Calculated properties

Within r2SCAN, InN [P6₃mc] (WZ, (0001)[11̄00] shear loading, other σ_ij = 0) is found to have a length of the most stretched In–N bond at 0% shear strain of 2.171 angstrom, a length of the most stretched In–N bond at 1.4% shear strain of 2.171 angstrom, a length of the most stretched In–N bond at 3.5% shear strain of 2.171 angstrom, a length of the most stretched In–N bond at 7% shear strain of 2.173 angstrom, a length of the most stretched In–N bond at 10.5% shear strain of 2.176 angstrom and a length of the most stretched In–N bond at 14% shear strain of 2.181 angstrom.